Calculated properties

Crystal, Space group, Method, Remark, Result
Mn₂Co₃Au₃, #47, HISS, doubtful: it relaxed to a cell whose proportions differ from the given one's by over 8%, DOS within ~0.2 eV of EF 0.283 states/eV per atom; spin polarization P close to the Fermi level -22.38 %; largest single-site spin moment (m_max) 4.463 Bohr magnetons
HfSnVS₆, #149, r2SCAN+rVV10, -, DOS within ~0.2 eV of EF 0.334 states/eV per atom; spin polarization P close to the Fermi level 95.98 %; largest single-site spin moment (m_max) 1.167 Bohr magnetons
Zr₂Ni₃, #64, OFR2, -, DOS within ~0.2 eV of EF 1.072 states/eV per atom
CdSc₂Ni, #123, r2SCAN, -, DOS within ~0.2 eV of EF 0.669 states/eV per atom; Fermi velocity averaged over the Fermi surface 4.605 10⁵ m/s